First-principles data

Task: estimate the DFT (r2SCAN) result for dissolved Al in NbN (space group P-6m2) (rich limits set by the pure elements or spontaneous vacancies, ignoring other compounds) (remark: this method missed its lab check).
Answer: activation energy for Nb-vacancy-mediated diffusion at equilibrium under Nb-rich conditions, referenced to the most stable site 5.69 eV and activation energy for Nb-vacancy-mediated diffusion at equilibrium under N-rich conditions, referenced to the most stable site 3.03 eV